Calculations on an O vacancy (charge +1; the missing O was bonded to 2 In and 2 Zn; nearest metals Zn at 1.9 Å, In at 2.2 Å, In at 2.3 Å, Zn at 2.5 Å and Zn at 3.2 Å) in a-InGaZnO₄ cooled at a rate of 270 × 10¹² K/s with hybrid DFT (HSE06) (remark: not checked against measurements; a learned potential made the glass) yield an energy with respect to the mean of the two adjacent charge states (positive means this state is never stable) of 0.40 eV.